First-principles data

When aluminium in Fm-3m is calculated with r2SCAN, the K0 is 91 GPa. Measurements on it find a bulk modulus of 75.5 GPa (293 K).